Formula; Symmetry; Case; Functional; Mean distance to the closest neighbouring atom [angstrom]; min. O–1NN distance [angstrom]; Longest O–X distance (X = first-shell neighbor) [angstrom]
Rb2NaAgTi2O6; C2, no. 5; +2.25% [001]/[010] shear strain; r²SCAN; 2.088; 1.758; 1.998